{"formula": "In on Hf's site near the interface of amorphous HfO2 on amorphous InGa3Zn2O8", "case": "1.8 Å into the amorphous HfO2 from interface 1, at a site bonded to 6 O", "xc": "TASK", "remark": "one site in one model; a metastable level in HSE06; involves a charge at which the stack's own anions bond to each other; the same calculation in HSE06 missed its lab check", "+1/0 CTL referenced to the VBM of amorphous InGa3Zn2O8 [eV]": 1.16}
{"formula": "third saddle point along the reaction path for Zr–O bond rupture by H3PO4 in water-solvated Zr(OH)3-OZr(OH)3 (cluster model for ZrO2)", "case": "2 further explicit waters, etchant at 1 mol/L, a path on which the metal first binds the new group; at this point: Zr-O forms", "xc": "B3LYP-D4/C-PCM", "zirconium–oxygen separation along the bond to the leaving group [Å]": 2.136, "modulus of the imaginary frequency ω_i [cm⁻¹]": 48, "forming Zr–O bond distance [Å]": 3.054, "∠(forming bond, bond to LG) [degrees]": 78}
{"formula": "wurtzite aluminium nitride", "sg": "P6_3mc", "case": "aluminum-site lithium (LiAl), charge 0, spin 1, about Cs symmetry, nucleus: Al with 4 N at 1.87 to 1.89 Å, 1.89 Å from the atom with the most spin, mean of 2 alike", "xc": "PBEsol on HSE06 geometries", "remark": "the isotropic part lacks core polarization", "isotropic hyperfine parameter a for ²⁷Al [MHz]": -10.7, "b(²⁷Al) = (A_∥ − A_iso)/2 [MHz]": 0.43}
{"formula": "GaAs(001)-c(4×4)α, otherwise clean", "case": "reaction AsH3(g) + Cl* → AsH2* + HCl(g) (exchange with a surface group; the molecule's H atom bonds to the surface group's Cl atom, and the rest of the molecule stays on the surface) at a surface Ga atom, H on a neighbouring As, middle dimer of its block, 1.28 nm² cell", "xc": "HSE06-D3(BJ)//r2SCAN+rVV10", "remark": "not checked against measurements; a lower path may exist; the barrier may be largely the molecule's release from another site", "E_a (relative to the adsorbed state) [eV]": 1.58, "relative energy of the transition state (zero = separated reactants) [eV]": 0.75, "energy barrier of the reverse surface reaction, from adsorbed products [eV]": 0.26}